Formula	Symmetry	Case	Method	Electron affinity [eV]
RbMgCrBr6	P312	(11-20) surface, 13.3 Å film	r2SCAN	5.40
CuGa2AsSe2(010) surface	Cmc2_1, #36	3.4-Å-thick slab	vdW-DF	3.48